DFT results

Formula; Case; Method; Remark; NQCC C_Q for Ga-71 [MHz]
InGaZnO4 quenched into the amorphous state at 270 K ps⁻¹; Ga atom (bonded to 4 O at 1.77 to 1.92 Å), quenched sample no. 5, free of defects; r2SCAN with semicore states; "such values missed their lab check; a learned potential made the glass"; 30.3